Task: estimate the PBE result for ScGa3O6 in Cm.
Answer: mean distance from the Sc site to its 6 nearest neighbours 2.120 Å